Relaxed structures from a DFT study of these cases:
- a 2-atom Mn cluster on bare tetragonal W2N(001), of the β-Mo2N type
- a single Mn adatom on bare tetragonal W2N(001), of the β-Mo2N type
- a 3-atom Mn cluster on bare tetragonal W2N(001), of the β-Mo2N type

They can include metastable forms and reference structures, such as a clean host or a free molecule. Learned potentials proposed many of the starting structures, and made any amorphous part.

A slab (MnN32W64, net moment 1.5 μB), relaxed in PBEsol with the first 48 atoms held:
97
Lattice="12.1025 0 0 0 12.1025 0 0 0 24.8" pbc="T T F"
W 3.026 0 2
W 9.077 0 2
W 0 3.026 2
W 6.051 3.026 2
W 3.026 6.051 2
W 9.077 6.051 2
W 0 9.077 2
W 6.051 9.077 2
N 4.538 1.513 2.143
N 10.59 1.513 2.143
N 1.513 4.538 2.143
N 7.564 4.538 2.143
N 4.538 7.564 2.143
N 10.59 7.564 2.143
N 1.513 10.59 2.143
N 7.564 10.59 2.143
W 0 0 2.286
W 6.051 0 2.286
W 3.026 3.026 2.286
W 9.077 3.026 2.286
W 0 6.051 2.286
W 6.051 6.051 2.286
W 3.026 9.077 2.286
W 9.077 9.077 2.286
W 1.513 1.513 3.96
W 7.564 1.513 3.96
W 4.538 4.538 3.96
W 10.59 4.538 3.96
W 1.513 7.564 3.96
W 7.564 7.564 3.96
W 4.538 10.59 3.96
W 10.59 10.59 3.96
N 3.026 0 4.103
N 9.077 0 4.103
N 0 3.026 4.103
N 6.051 3.026 4.103
N 3.026 6.051 4.103
N 9.077 6.051 4.103
N 0 9.077 4.103
N 6.051 9.077 4.103
W 4.538 1.513 4.246
W 10.59 1.513 4.246
W 1.513 4.538 4.246
W 7.564 4.538 4.246
W 4.538 7.564 4.246
W 10.59 7.564 4.246
W 1.513 10.59 4.246
W 7.564 10.59 4.246
N 1.513 1.503 6.084
N 7.568 1.519 6.062
W 9.083 3.021 6.128
N 4.518 4.51 6.079
N 10.597 4.534 6.06
W 6.072 6.065 6.117
W 12.051 6.091 6.082
N 1.513 7.563 6.057
N 7.566 7.561 6.067
W 3.022 9.075 6.124
W 9.078 9.088 6.122
N 4.551 10.594 6.06
N 10.584 10.591 6.065
W 6.09 12.088 6.106
W 12.098 12.1 6.124
W 9.077 0.005 6.329
W 3.024 3.005 6.273
W 12.089 2.974 6.339
W 6.048 3.051 6.335
W 3.062 6.061 6.31
W 9.092 6.071 6.319
W 6.074 9.093 6.313
W 12.099 9.072 6.317
W 3.011 12.059 6.31
W 1.482 4.596 7.935
W 4.479 1.411 8.042
W 10.573 1.519 7.977
W 7.588 4.538 7.959
W 4.557 7.576 7.951
W 10.595 7.569 7.974
W 1.501 10.547 7.961
W 7.563 10.589 7.974
W 1.497 1.361 8.138
W 7.541 1.526 8.06
W 10.595 4.548 8.057
W 4.677 4.696 8.09
W 1.52 7.559 8.051
W 7.604 7.603 8.066
W 4.555 10.549 8.052
W 10.583 10.571 8.062
N 9.078 3.027 8.329
N 12.063 6.094 8.317
N 3.029 9.065 8.322
N 9.09 9.091 8.337
N 6.077 12.073 8.313
N 12.051 12.057 8.333
N 6.157 6.138 8.372
Mn 2.989 3.384 9.232
N 3.035 1.594 9.364

A slab (MnN32W64, net moment 1.5 μB), relaxed in PBEsol with the first 48 atoms held:
97
Lattice="12.1025 0 0 0 12.1025 0 0 0 24.8" pbc="T T F"
W 3.026 0 2
W 9.077 0 2
W 0 3.026 2
W 6.051 3.026 2
W 3.026 6.051 2
W 9.077 6.051 2
W 0 9.077 2
W 6.051 9.077 2
N 4.538 1.513 2.143
N 10.59 1.513 2.143
N 1.513 4.538 2.143
N 7.564 4.538 2.143
N 4.538 7.564 2.143
N 10.59 7.564 2.143
N 1.513 10.59 2.143
N 7.564 10.59 2.143
W 0 0 2.286
W 6.051 0 2.286
W 3.026 3.026 2.286
W 9.077 3.026 2.286
W 0 6.051 2.286
W 6.051 6.051 2.286
W 3.026 9.077 2.286
W 9.077 9.077 2.286
W 1.513 1.513 3.96
W 7.564 1.513 3.96
W 4.538 4.538 3.96
W 10.59 4.538 3.96
W 1.513 7.564 3.96
W 7.564 7.564 3.96
W 4.538 10.59 3.96
W 10.59 10.59 3.96
N 3.026 0 4.103
N 9.077 0 4.103
N 0 3.026 4.103
N 6.051 3.026 4.103
N 3.026 6.051 4.103
N 9.077 6.051 4.103
N 0 9.077 4.103
N 6.051 9.077 4.103
W 4.538 1.513 4.246
W 10.59 1.513 4.246
W 1.513 4.538 4.246
W 7.564 4.538 4.246
W 4.538 7.564 4.246
W 10.59 7.564 4.246
W 1.513 10.59 4.246
W 7.564 10.59 4.246
N 1.484 1.493 6.079
N 7.567 1.526 6.059
W 3.038 3.048 6.117
W 9.061 3.065 6.105
N 4.535 4.541 6.067
N 10.595 4.543 6.062
W 6.062 6.053 6.121
W 12.097 6.058 6.128
N 1.506 7.573 6.06
N 7.564 7.559 6.065
W 3.065 9.026 6.082
W 9.075 9.073 6.124
N 4.536 10.591 6.057
N 10.579 10.591 6.084
W 6.047 12.101 6.124
W 3.034 0.037 6.31
W 0.025 3.025 6.335
W 6.067 3.049 6.312
W 3.046 6.067 6.319
W 9.081 6.052 6.329
W 6.046 9.073 6.317
W 12.05 9.063 6.339
W 9.033 12.089 6.309
W 12.082 12.101 6.274
W 1.572 10.556 7.933
W 4.548 1.533 7.95
W 10.482 1.455 8.044
W 7.563 4.538 7.974
W 1.513 4.563 7.959
W 10.594 7.549 7.977
W 4.542 7.569 7.974
W 7.52 10.579 7.961
W 7.522 1.53 8.051
W 1.67 1.654 8.089
W 10.604 4.517 8.06
W 4.578 4.58 8.066
W 1.521 7.57 8.056
W 7.544 7.559 8.061
W 4.534 10.598 8.051
W 10.435 10.575 8.138
N 6.038 0.005 8.321
N 9.045 3.054 8.313
N 0 6.054 8.329
N 6.065 6.066 8.337
N 3.07 9.036 8.318
N 9.03 9.027 8.334
N 3.112 3.134 8.372
Mn 0.355 12.067 9.217
N 10.669 0.012 9.363

A slab (MnN32W64, net moment 2.8 μB), relaxed in r2SCAN+rVV10 with the first 48 atoms held:
97
Lattice="12.1025 0 0 0 12.1025 0 0 0 24.8" pbc="T T F"
W 3.026 0 2
W 9.077 0 2
W 0 3.026 2
W 6.051 3.026 2
W 3.026 6.051 2
W 9.077 6.051 2
W 0 9.077 2
W 6.051 9.077 2
N 4.538 1.513 2.143
N 10.59 1.513 2.143
N 1.513 4.538 2.143
N 7.564 4.538 2.143
N 4.538 7.564 2.143
N 10.59 7.564 2.143
N 1.513 10.59 2.143
N 7.564 10.59 2.143
W 0 0 2.286
W 6.051 0 2.286
W 3.026 3.026 2.286
W 9.077 3.026 2.286
W 0 6.051 2.286
W 6.051 6.051 2.286
W 3.026 9.077 2.286
W 9.077 9.077 2.286
W 1.513 1.513 3.96
W 7.564 1.513 3.96
W 4.538 4.538 3.96
W 10.59 4.538 3.96
W 1.513 7.564 3.96
W 7.564 7.564 3.96
W 4.538 10.59 3.96
W 10.59 10.59 3.96
N 3.026 0 4.103
N 9.077 0 4.103
N 0 3.026 4.103
N 6.051 3.026 4.103
N 3.026 6.051 4.103
N 9.077 6.051 4.103
N 0 9.077 4.103
N 6.051 9.077 4.103
W 4.538 1.513 4.246
W 10.59 1.513 4.246
W 1.513 4.538 4.246
W 7.564 4.538 4.246
W 4.538 7.564 4.246
W 10.59 7.564 4.246
W 1.513 10.59 4.246
W 7.564 10.59 4.246
W 12.093 0 6.125
N 1.508 1.504 6.091
N 7.57 1.52 6.067
W 9.082 3.021 6.13
N 4.513 4.505 6.081
N 10.596 4.532 6.063
W 6.073 6.06 6.126
W 12.06 6.08 6.083
N 1.513 7.562 6.062
N 7.562 7.556 6.073
W 3.018 9.084 6.129
W 9.082 9.084 6.127
N 4.548 10.597 6.064
N 10.581 10.588 6.069
W 6.085 12.09 6.109
W 9.077 0.003 6.349
W 3.018 3.008 6.259
W 3.062 6.056 6.326
W 9.093 6.068 6.337
W 0 9.072 6.334
W 6.079 9.098 6.329
W 3.017 12.071 6.334
W 12.087 2.972 6.357
W 6.047 3.053 6.352
W 1.5 4.59 7.936
W 4.463 1.451 8.044
W 10.577 1.516 7.982
W 7.586 4.531 7.965
W 4.553 7.585 7.951
W 10.603 7.559 7.978
W 1.501 10.552 7.958
W 7.561 10.593 7.981
W 7.534 1.513 8.073
W 10.596 4.546 8.069
W 4.682 4.708 8.1
W 1.525 7.568 8.063
W 7.6 7.599 8.078
W 4.575 10.539 8.066
W 10.589 10.568 8.074
W 1.525 1.38 8.168
N 9.077 3.022 8.349
N 12.083 6.079 8.318
N 6.059 12.086 8.338
N 12.063 12.07 8.348
N 6.155 6.141 8.407
N 3.029 9.074 8.35
N 9.094 9.092 8.353
N 3.039 1.552 9.408
Mn 3.008 3.404 9.527

A slab (MnN32W64, net moment 2 μB), relaxed in RPBE with the first 48 atoms held:
97
Lattice="12.1025 0 0 0 12.1025 0 0 0 24.8" pbc="T T F"
W 3.026 0 2
W 9.077 0 2
W 0 3.026 2
W 6.051 3.026 2
W 3.026 6.051 2
W 9.077 6.051 2
W 0 9.077 2
W 6.051 9.077 2
N 4.538 1.513 2.143
N 10.59 1.513 2.143
N 1.513 4.538 2.143
N 7.564 4.538 2.143
N 4.538 7.564 2.143
N 10.59 7.564 2.143
N 1.513 10.59 2.143
N 7.564 10.59 2.143
W 0 0 2.286
W 6.051 0 2.286
W 3.026 3.026 2.286
W 9.077 3.026 2.286
W 0 6.051 2.286
W 6.051 6.051 2.286
W 3.026 9.077 2.286
W 9.077 9.077 2.286
W 1.513 1.513 3.96
W 7.564 1.513 3.96
W 4.538 4.538 3.96
W 10.59 4.538 3.96
W 1.513 7.564 3.96
W 7.564 7.564 3.96
W 4.538 10.59 3.96
W 10.59 10.59 3.96
N 3.026 0 4.103
N 9.077 0 4.103
N 0 3.026 4.103
N 6.051 3.026 4.103
N 3.026 6.051 4.103
N 9.077 6.051 4.103
N 0 9.077 4.103
N 6.051 9.077 4.103
W 4.538 1.513 4.246
W 10.59 1.513 4.246
W 1.513 4.538 4.246
W 7.564 4.538 4.246
W 4.538 7.564 4.246
W 10.59 7.564 4.246
W 1.513 10.59 4.246
W 7.564 10.59 4.246
N 1.513 1.503 6.148
N 7.567 1.52 6.127
N 4.527 4.517 6.139
N 10.596 4.532 6.123
N 1.513 7.564 6.12
N 7.57 7.565 6.132
N 4.549 10.595 6.123
N 10.583 10.591 6.129
W 9.079 3.025 6.207
W 6.067 6.058 6.195
W 12.061 6.08 6.153
W 3.02 9.082 6.203
W 9.078 9.085 6.205
W 6.078 12.094 6.182
W 12.097 12.099 6.203
W 3.032 2.997 6.295
W 9.075 0.004 6.418
W 12.101 2.987 6.429
W 6.049 3.053 6.425
W 3.051 6.048 6.4
W 9.088 6.063 6.409
W 6.068 9.089 6.4
W 12.098 9.072 6.403
W 3.024 12.082 6.407
W 10.582 1.517 8.09
W 7.579 4.536 8.081
W 1.524 4.572 8.086
W 4.551 7.577 8.067
W 10.598 7.561 8.09
W 1.5 10.557 8.07
W 7.562 10.59 8.09
W 4.456 1.473 8.165
W 7.542 1.516 8.166
W 10.595 4.546 8.163
W 4.628 4.666 8.213
W 1.514 7.561 8.155
W 7.581 7.585 8.172
W 4.559 10.555 8.158
W 10.583 10.573 8.169
W 1.516 1.412 8.258
N 9.077 3.026 8.484
N 6.121 6.109 8.527
N 12.085 6.07 8.46
N 3.026 9.07 8.475
N 9.083 9.081 8.49
N 6.055 12.093 8.462
N 12.067 12.073 8.479
N 3.023 1.622 9.548
Mn 2.981 3.447 9.637

A slab (Mn2N32W64, net moment 3.5 μB), relaxed in PBEsol with the first 48 atoms held:
98
Lattice="12.1025 0 0 0 12.1025 0 0 0 24.8" pbc="T T F"
W 3.026 0 2
W 9.077 0 2
W 0 3.026 2
W 6.051 3.026 2
W 3.026 6.051 2
W 9.077 6.051 2
W 0 9.077 2
W 6.051 9.077 2
N 4.538 1.513 2.143
N 10.59 1.513 2.143
N 1.513 4.538 2.143
N 7.564 4.538 2.143
N 4.538 7.564 2.143
N 10.59 7.564 2.143
N 1.513 10.59 2.143
N 7.564 10.59 2.143
W 0 0 2.286
W 6.051 0 2.286
W 3.026 3.026 2.286
W 9.077 3.026 2.286
W 0 6.051 2.286
W 6.051 6.051 2.286
W 3.026 9.077 2.286
W 9.077 9.077 2.286
W 1.513 1.513 3.96
W 7.564 1.513 3.96
W 4.538 4.538 3.96
W 10.59 4.538 3.96
W 1.513 7.564 3.96
W 7.564 7.564 3.96
W 4.538 10.59 3.96
W 10.59 10.59 3.96
N 3.026 0 4.103
N 9.077 0 4.103
N 0 3.026 4.103
N 6.051 3.026 4.103
N 3.026 6.051 4.103
N 9.077 6.051 4.103
N 0 9.077 4.103
N 6.051 9.077 4.103
W 4.538 1.513 4.246
W 10.59 1.513 4.246
W 1.513 4.538 4.246
W 7.564 4.538 4.246
W 4.538 7.564 4.246
W 10.59 7.564 4.246
W 1.513 10.59 4.246
W 7.564 10.59 4.246
N 1.514 1.509 6.055
N 7.58 1.524 6.073
W 3.034 3.048 6.119
N 4.544 4.542 6.065
N 10.593 4.535 6.082
W 5.985 6.109 6.079
W 12.094 6.053 6.127
N 1.504 7.571 6.062
N 7.572 7.561 6.054
W 3.005 9.084 6.117
W 9.089 9.065 6.122
N 4.537 10.586 6.062
N 10.598 10.579 6.056
W 0.022 12.07 6.1
W 6.03 12.085 6.103
W 0.044 3.039 6.31
W 6.045 2.987 6.329
W 9.073 3.027 6.278
W 3.012 6.065 6.315
W 9.146 6.086 6.321
W 6.024 9.055 6.303
W 12.101 9.079 6.328
W 3.005 12.072 6.309
W 9.089 12.095 6.311
W 7.52 4.645 7.936
W 7.564 10.542 7.948
W 1.569 1.485 8.046
W 4.557 1.517 8.012
W 1.55 4.557 7.965
W 4.52 7.58 7.97
W 7.555 7.576 8.048
W 10.585 7.58 7.977
W 1.514 10.603 7.976
W 7.473 1.287 8.092
W 10.707 1.56 8.054
W 4.552 4.494 8.09
W 10.727 4.556 8.132
W 1.531 7.559 8.057
W 4.488 10.528 8.058
W 10.563 10.613 8.053
N 2.992 3.029 8.299
N 0.036 6.099 8.345
N 5.974 6.149 8.281
N 2.983 9.066 8.345
N 9.088 9.068 8.331
N 5.967 11.942 8.319
N 0.03 12.073 8.317
Mn 8.701 3.058 9.101
N 10.488 3.001 9.35
Mn 6.209 3.019 9.582

A slab (Mn2N32W64, net moment 1.5 μB), relaxed in r2SCAN+rVV10 with the first 48 atoms held:
98
Lattice="12.1025 0 0 0 12.1025 0 0 0 24.8" pbc="T T F"
W 3.026 0 2
W 9.077 0 2
W 0 3.026 2
W 6.051 3.026 2
W 3.026 6.051 2
W 9.077 6.051 2
W 0 9.077 2
W 6.051 9.077 2
N 4.538 1.513 2.143
N 10.59 1.513 2.143
N 1.513 4.538 2.143
N 7.564 4.538 2.143
N 4.538 7.564 2.143
N 10.59 7.564 2.143
N 1.513 10.59 2.143
N 7.564 10.59 2.143
W 0 0 2.286
W 6.051 0 2.286
W 3.026 3.026 2.286
W 9.077 3.026 2.286
W 0 6.051 2.286
W 6.051 6.051 2.286
W 3.026 9.077 2.286
W 9.077 9.077 2.286
W 1.513 1.513 3.96
W 7.564 1.513 3.96
W 4.538 4.538 3.96
W 10.59 4.538 3.96
W 1.513 7.564 3.96
W 7.564 7.564 3.96
W 4.538 10.59 3.96
W 10.59 10.59 3.96
N 3.026 0 4.103
N 9.077 0 4.103
N 0 3.026 4.103
N 6.051 3.026 4.103
N 3.026 6.051 4.103
N 9.077 6.051 4.103
N 0 9.077 4.103
N 6.051 9.077 4.103
W 4.538 1.513 4.246
W 10.59 1.513 4.246
W 1.513 4.538 4.246
W 7.564 4.538 4.246
W 4.538 7.564 4.246
W 10.59 7.564 4.246
W 1.513 10.59 4.246
W 7.564 10.59 4.246
N 1.508 1.502 6.058
N 7.598 1.536 6.085
W 3.026 3.052 6.108
N 4.545 4.538 6.066
N 10.601 4.54 6.088
W 6 6.094 6.071
W 12.096 6.061 6.121
N 1.508 7.577 6.065
N 7.566 7.551 6.059
W 3.01 9.081 6.124
W 9.084 9.062 6.127
N 4.548 10.591 6.07
N 10.589 10.572 6.065
W 0.016 12.075 6.109
W 6.034 12.093 6.118
W 0.046 3.043 6.33
W 6.036 2.966 6.35
W 9.092 3.029 6.271
W 3.012 6.055 6.327
W 9.135 6.071 6.349
W 0.001 9.08 6.349
W 6.035 9.054 6.323
W 3.008 12.072 6.327
W 9.072 12.095 6.333
W 7.52 4.593 7.947
W 4.54 1.536 8.031
W 10.649 1.588 8.041
W 1.55 4.559 7.963
W 4.536 7.57 7.969
W 10.585 7.576 7.981
W 7.579 10.548 7.957
W 1.515 10.6 7.979
W 7.447 1.299 8.112
W 1.565 1.456 8.057
W 4.56 4.495 8.102
W 1.547 7.549 8.07
W 7.579 7.575 8.065
W 4.507 10.525 8.071
W 10.59 10.628 8.069
W 10.716 4.527 8.165
N 2.974 3.038 8.293
N 0.022 6.097 8.348
N 6.003 6.126 8.26
N 5.968 11.946 8.346
N 2.988 9.064 8.365
N 9.1 9.079 8.356
N 0.017 12.095 8.351
N 10.574 3.01 9.406
Mn 8.721 3.039 9.475
Mn 6.084 2.994 9.806

A slab (Mn2N32W64, net moment 6.1 μB), relaxed in RPBE with the first 48 atoms held:
98
Lattice="12.1025 0 0 0 12.1025 0 0 0 24.8" pbc="T T F"
W 3.026 0 2
W 9.077 0 2
W 0 3.026 2
W 6.051 3.026 2
W 3.026 6.051 2
W 9.077 6.051 2
W 0 9.077 2
W 6.051 9.077 2
N 4.538 1.513 2.143
N 10.59 1.513 2.143
N 1.513 4.538 2.143
N 7.564 4.538 2.143
N 4.538 7.564 2.143
N 10.59 7.564 2.143
N 1.513 10.59 2.143
N 7.564 10.59 2.143
W 0 0 2.286
W 6.051 0 2.286
W 3.026 3.026 2.286
W 9.077 3.026 2.286
W 0 6.051 2.286
W 6.051 6.051 2.286
W 3.026 9.077 2.286
W 9.077 9.077 2.286
W 1.513 1.513 3.96
W 7.564 1.513 3.96
W 4.538 4.538 3.96
W 10.59 4.538 3.96
W 1.513 7.564 3.96
W 7.564 7.564 3.96
W 4.538 10.59 3.96
W 10.59 10.59 3.96
N 3.026 0 4.103
N 9.077 0 4.103
N 0 3.026 4.103
N 6.051 3.026 4.103
N 3.026 6.051 4.103
N 9.077 6.051 4.103
N 0 9.077 4.103
N 6.051 9.077 4.103
W 4.538 1.513 4.246
W 10.59 1.513 4.246
W 1.513 4.538 4.246
W 7.564 4.538 4.246
W 4.538 7.564 4.246
W 10.59 7.564 4.246
W 1.513 10.59 4.246
W 7.564 10.59 4.246
N 1.511 1.506 6.112
N 7.582 1.52 6.14
N 4.544 4.54 6.124
N 10.596 4.537 6.143
N 1.506 7.575 6.122
N 7.569 7.556 6.122
N 4.542 10.584 6.127
N 10.589 10.584 6.124
W 3.026 3.049 6.19
W 6.006 6.087 6.163
W 12.097 6.06 6.198
W 3.013 9.082 6.198
W 9.079 9.072 6.205
W 0.011 12.079 6.177
W 6.045 12.094 6.193
W 9.094 3.015 6.301
W 0.026 3.033 6.395
W 6.044 2.988 6.413
W 3.013 6.062 6.398
W 9.119 6.058 6.42
W 6.041 9.063 6.401
W 12.097 9.077 6.415
W 3.01 12.079 6.391
W 9.059 12.095 6.41
W 1.545 1.469 8.144
W 4.54 1.534 8.131
W 7.533 4.541 8.111
W 1.541 4.559 8.068
W 4.532 7.569 8.083
W 10.579 7.57 8.088
W 1.514 10.6 8.086
W 7.573 10.567 8.076
W 7.464 1.401 8.237
W 10.636 1.597 8.152
W 4.559 4.5 8.198
W 1.536 7.561 8.163
W 7.571 7.566 8.159
W 4.503 10.554 8.164
W 10.577 10.614 8.162
W 10.695 4.535 8.25
N 2.97 3.035 8.422
N 6.016 6.114 8.415
N 0.021 6.097 8.481
N 2.999 9.073 8.499
N 9.085 9.074 8.495
N 5.995 11.987 8.463
N 0.006 12.091 8.466
N 10.543 3.025 9.546
Mn 8.724 3.05 9.678
Mn 6.093 3.029 9.893

A slab (Mn3N32W64, net moment 1.4 μB), relaxed in PBEsol with the first 48 atoms held:
99
Lattice="12.1025 0 0 0 12.1025 0 0 0 24.8" pbc="T T F"
W 3.026 0 2
W 9.077 0 2
W 0 3.026 2
W 6.051 3.026 2
W 3.026 6.051 2
W 9.077 6.051 2
W 0 9.077 2
W 6.051 9.077 2
N 4.538 1.513 2.143
N 10.59 1.513 2.143
N 1.513 4.538 2.143
N 7.564 4.538 2.143
N 4.538 7.564 2.143
N 10.59 7.564 2.143
N 1.513 10.59 2.143
N 7.564 10.59 2.143
W 0 0 2.286
W 6.051 0 2.286
W 3.026 3.026 2.286
W 9.077 3.026 2.286
W 0 6.051 2.286
W 6.051 6.051 2.286
W 3.026 9.077 2.286
W 9.077 9.077 2.286
W 1.513 1.513 3.96
W 7.564 1.513 3.96
W 4.538 4.538 3.96
W 10.59 4.538 3.96
W 1.513 7.564 3.96
W 7.564 7.564 3.96
W 4.538 10.59 3.96
W 10.59 10.59 3.96
N 3.026 0 4.103
N 9.077 0 4.103
N 0 3.026 4.103
N 6.051 3.026 4.103
N 3.026 6.051 4.103
N 9.077 6.051 4.103
N 0 9.077 4.103
N 6.051 9.077 4.103
W 4.538 1.513 4.246
W 10.59 1.513 4.246
W 1.513 4.538 4.246
W 7.564 4.538 4.246
W 4.538 7.564 4.246
W 10.59 7.564 4.246
W 1.513 10.59 4.246
W 7.564 10.59 4.246
N 1.512 1.504 6.055
N 7.588 1.523 6.065
W 3.012 3.019 6.104
N 10.6 4.538 6.069
N 4.549 4.562 6.065
W 12.097 6.058 6.113
N 1.504 7.573 6.054
N 7.564 7.574 6.069
W 2.986 9.091 6.098
W 9.083 9.072 6.113
N 4.53 10.589 6.055
N 10.598 10.581 6.054
W 0.015 12.064 6.098
W 6.045 12.09 6.104
W 9.151 2.964 6.192
W 5.99 6.125 6.193
W 0.023 3.018 6.302
W 6.008 2.982 6.309
W 3.017 6.042 6.311
W 9.158 6.132 6.315
W 6.044 9.1 6.301
W 12.095 9.069 6.332
W 2.994 12.071 6.303
W 9.068 12.094 6.311
W 7.594 4.568 7.848
W 1.517 4.556 7.947
W 7.582 10.594 7.947
W 1.51 1.447 8.046
W 4.545 1.52 8.001
W 1.558 7.547 8.049
W 10.595 7.569 7.986
W 1.516 10.593 7.975
W 4.473 10.587 8.046
W 10.573 10.634 8.049
W 7.443 1.369 8.09
W 10.666 1.57 8.055
W 4.394 4.417 8.09
W 10.698 4.537 8.126
W 4.596 7.641 8.055
W 7.563 7.673 8.126
N 2.899 2.954 8.326
N 0.03 6.094 8.327
N 2.99 9.08 8.329
N 9.119 9.107 8.327
N 5.98 11.976 8.325
N 0.002 12.067 8.329
Mn 8.697 3.052 9.258
Mn 6.078 5.671 9.255
N 10.5 3.017 9.373
N 6.042 7.474 9.372
Mn 6.17 3.145 9.646

A slab (Mn3N32W64, net moment 4 μB), relaxed in PBEsol with the first 48 atoms held:
99
Lattice="12.1025 0 0 0 12.1025 0 0 0 24.8" pbc="T T F"
W 3.026 0 2
W 9.077 0 2
W 0 3.026 2
W 6.051 3.026 2
W 3.026 6.051 2
W 9.077 6.051 2
W 0 9.077 2
W 6.051 9.077 2
N 4.538 1.513 2.143
N 10.59 1.513 2.143
N 1.513 4.538 2.143
N 7.564 4.538 2.143
N 4.538 7.564 2.143
N 10.59 7.564 2.143
N 1.513 10.59 2.143
N 7.564 10.59 2.143
W 0 0 2.286
W 6.051 0 2.286
W 3.026 3.026 2.286
W 9.077 3.026 2.286
W 0 6.051 2.286
W 6.051 6.051 2.286
W 3.026 9.077 2.286
W 9.077 9.077 2.286
W 1.513 1.513 3.96
W 7.564 1.513 3.96
W 4.538 4.538 3.96
W 10.59 4.538 3.96
W 1.513 7.564 3.96
W 7.564 7.564 3.96
W 4.538 10.59 3.96
W 10.59 10.59 3.96
N 3.026 0 4.103
N 9.077 0 4.103
N 0 3.026 4.103
N 6.051 3.026 4.103
N 3.026 6.051 4.103
N 9.077 6.051 4.103
N 0 9.077 4.103
N 6.051 9.077 4.103
W 4.538 1.513 4.246
W 10.59 1.513 4.246
W 1.513 4.538 4.246
W 7.564 4.538 4.246
W 4.538 7.564 4.246
W 10.59 7.564 4.246
W 1.513 10.59 4.246
W 7.564 10.59 4.246
W 6.017 0.015 6.099
N 1.523 1.505 6.054
N 7.555 1.51 6.054
W 3.041 2.987 6.097
W 9.074 3.015 6.109
N 4.539 4.53 6.053
N 10.609 4.544 6.068
W 6.036 6.047 6.104
N 1.522 7.564 6.069
N 7.577 7.587 6.069
W 3.023 9.086 6.113
N 4.53 10.598 6.052
N 10.589 10.603 6.07
W 0.007 12.099 6.114
W 0.064 5.997 6.165
W 9.024 9.148 6.179
W 9.07 0.025 6.305
W 6.02 2.996 6.303
W 12.088 3.016 6.312
W 3.044 6.043 6.299
W 9.041 6.016 6.313
W 0.069 9.145 6.314
W 6.044 9.073 6.309
W 3.019 12.097 6.332
W 10.608 1.518 7.95
W 4.534 7.581 7.943
W 10.628 7.569 7.879
W 4.539 1.515 7.977
W 7.503 1.523 8.045
W 1.495 1.556 8.05
W 4.53 4.475 8.045
W 7.558 4.536 8.002
W 1.57 4.604 8.049
W 1.512 10.592 7.981
W 4.58 10.576 8.048
W 10.484 4.42 8.105
W 7.412 7.449 8.091
W 1.609 7.56 8.122
W 7.629 10.648 8.056
W 10.584 10.684 8.126
N 0.036 0.026 8.324
N 6.024 0.001 8.324
N 9.022 2.914 8.319
N 3.019 2.994 8.323
N 5.919 5.986 8.319
N 3.049 9.12 8.325
Mn 9.127 8.682 9.315
N 1.421 6.037 9.374
Mn 11.729 6.096 9.413
N 9.068 10.489 9.377
Mn 9.141 6.133 9.586

A slab (Mn3N32W64, net moment 2 μB), relaxed in r2SCAN+rVV10 with the first 48 atoms held:
99
Lattice="12.1025 0 0 0 12.1025 0 0 0 24.8" pbc="T T F"
W 3.026 0 2
W 9.077 0 2
W 0 3.026 2
W 6.051 3.026 2
W 3.026 6.051 2
W 9.077 6.051 2
W 0 9.077 2
W 6.051 9.077 2
N 4.538 1.513 2.143
N 10.59 1.513 2.143
N 1.513 4.538 2.143
N 7.564 4.538 2.143
N 4.538 7.564 2.143
N 10.59 7.564 2.143
N 1.513 10.59 2.143
N 7.564 10.59 2.143
W 0 0 2.286
W 6.051 0 2.286
W 3.026 3.026 2.286
W 9.077 3.026 2.286
W 0 6.051 2.286
W 6.051 6.051 2.286
W 3.026 9.077 2.286
W 9.077 9.077 2.286
W 1.513 1.513 3.96
W 7.564 1.513 3.96
W 4.538 4.538 3.96
W 10.59 4.538 3.96
W 1.513 7.564 3.96
W 7.564 7.564 3.96
W 4.538 10.59 3.96
W 10.59 10.59 3.96
N 3.026 0 4.103
N 9.077 0 4.103
N 0 3.026 4.103
N 6.051 3.026 4.103
N 3.026 6.051 4.103
N 9.077 6.051 4.103
N 0 9.077 4.103
N 6.051 9.077 4.103
W 4.538 1.513 4.246
W 10.59 1.513 4.246
W 1.513 4.538 4.246
W 7.564 4.538 4.246
W 4.538 7.564 4.246
W 10.59 7.564 4.246
W 1.513 10.59 4.246
W 7.564 10.59 4.246
N 1.51 1.508 6.058
N 7.586 1.532 6.074
W 3.008 3.024 6.111
N 10.594 4.545 6.079
N 4.558 4.56 6.074
W 12.095 6.07 6.098
N 1.503 7.574 6.055
N 7.571 7.568 6.079
W 2.989 9.09 6.103
W 9.096 9.07 6.098
N 4.534 10.588 6.058
N 10.599 10.579 6.055
W 0.013 12.066 6.103
W 6.05 12.086 6.111
W 9.125 2.99 6.224
W 6.016 6.1 6.224
W 0.023 3.026 6.317
W 5.991 2.966 6.341
W 3.007 6.022 6.319
W 9.149 6.123 6.346
W 6.051 9.1 6.318
W 2.99 12.067 6.318
W 9.048 12.085 6.32
W 12.094 9.068 6.353
W 1.514 4.562 7.948
W 7.578 4.552 7.858
W 7.587 10.591 7.948
W 4.537 1.512 8.024
W 10.624 1.599 8.031
W 4.625 7.599 8.033
W 10.587 7.561 7.993
W 1.509 10.587 7.985
W 7.433 1.347 8.102
W 1.517 1.434 8.055
W 4.372 4.408 8.102
W 1.579 7.556 8.058
W 4.46 10.593 8.055
W 10.582 10.656 8.058
W 10.694 4.515 8.153
W 7.54 7.669 8.154
N 0.027 6.095 8.324
N 9.12 9.104 8.323
N 2.883 2.951 8.352
N 3.006 9.071 8.354
N 5.976 11.96 8.351
N 12.096 12.083 8.353
N 10.565 3.018 9.406
N 6.044 7.538 9.407
Mn 8.709 3.046 9.556
Mn 6.072 5.682 9.556
Mn 6.05 3.02 9.79
